InAl6P4As3 in R3m, S substituting for P (site 3 of 4), 1 in 12 by PBEsol+D3 (remark: doubtful: it includes the strain energy of another functional's geometry) -> substitutional energy 0.0 eV
tetragonal Ge2NbSc2Ti in P-4m2, (001) face, film 22.0 angstroms in thickness by DFT-r2SCAN -> workfunction 2.8 eV
Ge2STe in Cc, neutral Li interstitial, 32-atom cell, from the pure elements by PET-OMAD-S (machine-learned potential) -> E_f -0.7 eV
monoclinic Ca2CoO6Te in P2_1/c, (010) face, film 11.2 angstroms in thickness by rMS-RPBEl -> total magnetic moment per atom 0.4 μB/atom
orthorhombic Fe5GeMn6 in Cmmm by PET-OMat-S (machine-learned potential) -> elastic-constant Debye temperature T_D 440.7 K
chalcopyrite AgGaS2, niobium replacing silver (Nb_{Ag}), substitution level 1/8 by mBEEF (remark: doubtful: it includes the strain energy of another functional's geometry) -> substitutional energy 2.3 eV
orthorhombic AuCa2Sr in Pnma, (010) face, film 5.0 angstroms in thickness by PET-MAD-S 1.6 (machine-learned potential) -> surface energy γ 0.5 J m-2
Cd2V2O7 in C2/m by B3LYP -> calculated band-gap energy 4.2 eV